First-principles data

1. MgIrPt₂ [Cmmm, No. 65]: r2SCAN meta-GGA electrons per atom (filled shells, Ir 5d) 8.0, band centre from the Fermi level (filled shells, Ir 5d) -3.06 eV, electrons per atom (filled shells, Pt 5d) 9.1, band centre from the Fermi level (filled shells, Pt 5d) -3.76 eV
2. FrYZnPo3 [Cmcm]: r²SCAN+rVV10 electrons per atom (filled shells, Y 4d) 1.9, band centre from the valence band top (filled shells, Y 4d) -2.46 eV, electrons per atom (filled shells, Zn 3d) 10, band centre from the valence band top (filled shells, Zn 3d) -7.15 eV, electrons per atom (filled shells, Po 6p) 4.8, band centre from the valence band top (filled shells, Po 6p) -2.00 eV
3. Cu₂CdSnTe₃Se [Cm, No. 8]: r²SCAN+rVV10 electrons per atom (filled shells, Cu 3d) 9.8, band centre from the valence band top (filled shells, Cu 3d) -2.27 eV, electrons per atom (filled shells, Cd 4d) 10, band centre from the valence band top (filled shells, Cd 4d) -9.08 eV, electrons per atom (filled shells, Sn 5s) 1.4, band centre from the valence band top (filled shells, Sn 5s) -8.37 eV
4. Co₂PdTa₄S₁₂ [C2/m, No. 12]: r²SCAN+rVV10 electrons per atom (filled shells, Co 3d) 7.7, band centre from the Fermi level (filled shells, Co 3d) -1.88 eV, electrons per atom (filled shells, Pd 4d) 8.8, band centre from the Fermi level (filled shells, Pd 4d) -3.15 eV, electrons per atom (filled shells, Ta 5d) 3.8, electrons per atom (filled shells, S 3p) 4.4
5. UIrAl [P-62m, No. 189]: r2SCAN meta-GGA electrons per atom (filled shells, U 6d) 2.9, band centre from the Fermi level (filled shells, U 6d) -3.07 eV, electrons per atom (filled shells, U 5f) 2.9, band centre from the Fermi level (filled shells, U 5f) -0.95 eV, electrons per atom (filled shells, Ir 5d) 7.8, band centre from the Fermi level (filled shells, Ir 5d) -3.32 eV
6. Ba₂Ga₃Al [Cm, No. 8]: r2SCAN meta-GGA electrons per atom (filled shells, Ba 5p) 5.9, band centre from the Fermi level (filled shells, Ba 5p) -14.07 eV, electrons per atom (filled shells, Ga 4s) 1.3, band centre from the Fermi level (filled shells, Ga 4s) -6.29 eV, electrons per atom (filled shells, Ga 4p) 2.5, band centre from the Fermi level (filled shells, Ga 4p) -2.46 eV
7. kesterite copper cobalt tin selenide: r2SCAN meta-GGA electrons per atom (filled shells, Cu 3d) 9.8, band centre from the valence band top (filled shells, Cu 3d) -2.00 eV, electrons per atom (filled shells, Co 3d) 7.5, band centre from the valence band top (filled shells, Co 3d) -2.78 eV, electrons per atom (filled shells, Sn 5s) 1.4, band centre from the valence band top (filled shells, Sn 5s) -8.32 eV
8. Sr11InP9 [Iba2]: r²SCAN+rVV10 electrons per atom (filled shells, In 5s) 1.1, band centre from the valence band top (filled shells, In 5s) -6.20 eV, electrons per atom (filled shells, In 5p) 2.0, electrons per atom (filled shells, P 3p) 4.7, band centre from the valence band top (filled shells, P 3p) -1.50 eV
9. Ti₃VGe₂C₂ [P3m1, No. 156]: r2SCAN meta-GGA electrons per atom (filled shells, Ti 3d) 2.9, band centre from the Fermi level (filled shells, Ti 3d) -2.73 eV, electrons per atom (filled shells, V 3d) 3.9, band centre from the Fermi level (filled shells, V 3d) -2.57 eV, electrons per atom (filled shells, Ge 4s) 1.5, band centre from the Fermi level (filled shells, Ge 4s) -8.85 eV
10. Ti₄MoBi₂ [I4/mcm, No. 140]: r2SCAN meta-GGA electrons per atom (filled shells, Bi 6p) 3.8, band centre from the Fermi level (filled shells, Bi 6p) -2.85 eV
11. Rb₂TlInO₄ [P2/m, No. 10]: r2SCAN meta-GGA electrons per atom (filled shells, In 5s) 0.6, band centre from the valence band top (filled shells, In 5s) -4.08 eV, electrons per atom (filled shells, In 5p) 0.8, band centre from the valence band top (filled shells, In 5p) -2.38 eV, electrons per atom (filled shells, O 2p) 5.0, band centre from the valence band top (filled shells, O 2p) -1.51 eV
12. Ce₂AsON [P3m1, No. 156]: r2SCAN meta-GGA electrons per atom (filled shells, Ce 5d) 1.8, band centre from the valence band top (filled shells, Ce 5d) -3.02 eV, electrons per atom (filled shells, Ce 4f) 1.0, band centre from the valence band top (filled shells, Ce 4f) -1.25 eV, electrons per atom (filled shells, As 4s) 1.5, band centre from the valence band top (filled shells, As 4s) -9.40 eV
13. MgRh₂In₂ [P4/mbm, No. 127]: r2SCAN meta-GGA electrons per atom (filled shells, Rh 4d) 8.6, band centre from the Fermi level (filled shells, Rh 4d) -2.29 eV, electrons per atom (filled shells, In 5s) 1.1, band centre from the Fermi level (filled shells, In 5s) -6.37 eV, electrons per atom (filled shells, In 5p) 2.3, band centre from the Fermi level (filled shells, In 5p) -3.41 eV
14. La₂Pd₄Au₂Ge [I4/mmm, No. 139]: r2SCAN meta-GGA electrons per atom (filled shells, Au 5d) 9.6, band centre from the Fermi level (filled shells, Au 5d) -5.28 eV, electrons per atom (filled shells, Ge 4s) 1.4, band centre from the Fermi level (filled shells, Ge 4s) -9.73 eV, electrons per atom (filled shells, Ge 4p) 3.0, band centre from the Fermi level (filled shells, Ge 4p) -3.69 eV
15. Ba3BP3O12 [Ibca]: r2SCAN meta-GGA electrons per atom (filled shells, Ba 5p) 5.9, band centre from the valence band top (filled shells, Ba 5p) -10.26 eV, electrons per atom (filled shells, B 2p) 1.1, band centre from the valence band top (filled shells, B 2p) -7.19 eV, electrons per atom (filled shells, P 3p) 1.1, band centre from the valence band top (filled shells, P 3p) -4.98 eV
16. LaAg₂Si₂ [I4/mmm, No. 139]: r2SCAN meta-GGA electrons per atom (filled shells, Si 3p) 3.1, band centre from the Fermi level (filled shells, Si 3p) -3.15 eV